DFT results

When the gas-phase reaction InHBr2 → InBr2 + H is calculated with a collision-limit estimate on ωB97M-V//PBE0-D3(BJ) (remark: not checked against measurements), the log10 of an upper bound on the high-pressure rate constant in s⁻¹ (200 °C) is -14.3, the log10 of an upper bound on the high-pressure rate constant in s⁻¹ (300 °C) is -8.9 and the log10 of an upper bound on the high-pressure rate constant in s⁻¹ (400 °C) is -5.1.
When the gas-phase reaction ZrMe(OMe)3 → ZrMe(OMe)2 + OMe is calculated with a collision-limit estimate on ωB97M-V//PBE0-D3(BJ) (remark: not checked against measurements), the log10 of an upper bound on the high-pressure rate constant in s⁻¹ (200 °C) is -34.4, the log10 of an upper bound on the high-pressure rate constant in s⁻¹ (300 °C) is -25.0 and the log10 of an upper bound on the high-pressure rate constant in s⁻¹ (400 °C) is -18.3.
We ran a collision-limit estimate on ωB97M-V//PBE0-D3(BJ) on the gas-phase reaction Ga(vinyl)Cl2 → GaCl2 + vinyl (remark: not checked against measurements) and found that its log10 of an upper bound on the high-pressure rate constant in s⁻¹ (200 °C) is -19.1, its log10 of an upper bound on the high-pressure rate constant in s⁻¹ (300 °C) is -12.5 and its log10 of an upper bound on the high-pressure rate constant in s⁻¹ (400 °C) is -7.8.
We ran a collision-limit estimate on PBE0-D3(BJ) on the gas-phase reaction Mn(mmp)2 → Mn(mmp) + mmp (mmp: 1-methoxy-2-methyl-2-propoxo) (remark: not checked against measurements) and found that its log10 of an upper bound on the high-pressure rate constant in s⁻¹ (200 °C) is -23.2, its log10 of an upper bound on the high-pressure rate constant in s⁻¹ (300 °C) is -15.4 and its log10 of an upper bound on the high-pressure rate constant in s⁻¹ (400 °C) is -10.0.
When the gas-phase reaction B(SiH3)3 → B(SiH3)2 + SiH3 is calculated with a collision-limit estimate on ωB97M(2)//PBE0-D3(BJ) (remark: not checked against measurements), the log10 of an upper bound on the high-pressure rate constant in s⁻¹ (200 °C) is -19.9, the log10 of an upper bound on the high-pressure rate constant in s⁻¹ (300 °C) is -13.3 and the log10 of an upper bound on the high-pressure rate constant in s⁻¹ (400 °C) is -8.7.
When the gas-phase reaction InMe3(NMe3) → InMe3 + NMe3 is calculated with a collision-limit estimate on PBE0-D3(BJ) (remark: not checked against measurements), the log10 of an upper bound on the high-pressure rate constant in s⁻¹ (200 °C) is 10.2, the log10 of an upper bound on the high-pressure rate constant in s⁻¹ (300 °C) is 11.5 and the log10 of an upper bound on the high-pressure rate constant in s⁻¹ (400 °C) is 12.5.
We ran a collision-limit estimate on ωB97M(2)//PBE0-D3(BJ) on the gas-phase reaction GeMe3(GeH3) → GeMe3 + GeH3 (remark: not checked against measurements) and found that its log10 of an upper bound on the high-pressure rate constant in s⁻¹ (200 °C) is -14.7, its log10 of an upper bound on the high-pressure rate constant in s⁻¹ (300 °C) is -8.9 and its log10 of an upper bound on the high-pressure rate constant in s⁻¹ (400 °C) is -4.9.
We ran a collision-limit estimate on PBE0-D3(BJ) on the gas-phase reaction Fe(dmae)2 → Fe(dmae) + dmae (dmae: 2-dimethylaminoethoxo) (remark: not checked against measurements; the functionals disagree widely; a ground state's spin is unsure) and found that its log10 of an upper bound on the high-pressure rate constant in s⁻¹ (200 °C) is -26.3, its log10 of an upper bound on the high-pressure rate constant in s⁻¹ (300 °C) is -18.0 and its log10 of an upper bound on the high-pressure rate constant in s⁻¹ (400 °C) is -12.2.